According to r2SCAN on HSE06 geometries, C on O's site in monoclinic HfO2 in P21/c (charge +1, spin 1/2, on the O site with 3 Hf at a mean 2.08 Å, about C1 symmetry, nucleus: Hf with 7 O at 2.05 to 2.24 Å, 3.03 Å from the atom with the most spin) (remark: the isotropic part lacks core polarization) has an isotropic hyperfine coupling constant of ¹⁷⁷Hf of 8.17 MHz and a dipolar ¹⁷⁷Hf hyperfine coupling constant T (A∥ = a_iso + 2T) of 0.89 MHz.